DD-PBE0 on HSE06 geometries predicts that nickel on the boron site in zinc blende boron nitride (charge +1, spin 1, about Cs symmetry) has a total boron spin population of 0.04 electrons, a total nitrogen spin population of 0.64 electrons and a total nickel spin population of 1.32 electrons.
r2SCAN on HSE06 geometries gives boron on the silicon site neighboring beryllium on the silicon site in 4H-silicon carbide (P6_3mc) (4H polytype, charge 0, spin 1/2, on the hexagonal site of Si and the hexagonal site of Si, about C1 symmetry) (remark: the cell is far too small for this state) a total boron spin population of 0.00 electrons, a total beryllium spin population of 0.01 electrons, a total carbon spin population of 0.96 electrons and a total silicon spin population of 0.02 electrons.